Computed values

Sc7AlN8 (space group C2/m); PBEsol; calculated bandgap 0.00 eV
Ta2WMo2C5 (space group P3m1), (0001) in-plane biaxial strain of +3%; vdW-DF-C09; calculated bandgap 0.00 eV
ordered Hf0.4Zr0.6N (space group C2/m), (010) in-plane biaxial strain of -1.2%; optB88-vdW; DOS within ~0.2 eV of E_F 0.312 states/eV per atom
zinc-blende BP, uniaxial strain ∥ [111]: +3%, transverse dimensions constant; HSE06@PBE; calculated bandgap 1.93 eV [lab value: unstrained BP (zinc blende, F-43m): band gap 2.0 eV]